First-principles data

[r2SCAN+rVV10] C₁₉H₁₄Cl₂N₂O (P-1, no. 2): density of states effective mass for electrons = 5.7 m_e, N_c at 300 K = 3.4e+20 per cm³, E_CB2 − E_CB1 = 0.02 eV, hole effective mass m_h* = 12 m_e, m_dh* = 8.9 m_e, N_V (300 K) = 6.6e+20 per cm³